With LDA, we obtain for CuNi3Te8 [P-3m1, no. 164] a bulk modulus B0 of 73 GPa.
Calculations on Zr3Ni [Cmcm, no. 63] with r²SCAN yield a bulk modulus B0 of 107 GPa.
With r²SCAN+rVV10, we obtain for bilayer ruthenate Ca3Ru2O7 a bulk modulus B0 of 169 GPa.
With r²SCAN, we obtain for CoRh2Zn [P4/mmm, no. 123] a bulk modulus B0 of 207 GPa.